Calculated properties

amorphous In-Ga oxide (In:Ga = 1:1), O atom (neighbours Ga at 1.87 Å (which has 5 O), In at 2.13 Å (6 O), In at 2.20 Å (6 O), In at 2.31 Å (6 O)), defect-free, quenched sample 7
functional: HSE06 ΔSCF on r2SCAN geometries
remark: not checked against measurements; a learned potential made the glass
core-electron binding energy shift ΔCEBE of O 1s from the O mean in the defect-free film: -0.11 eV

Ni (Fm-3m), (701) surface, unreconstructed, vicinal to (100)
functional: PBEsol
remark: not checked against measurements
E_surf: 2.75 J m⁻²
lab value: Ni (Fm-3m): mean surface energy 2.28 J/m² (crystal-vapor)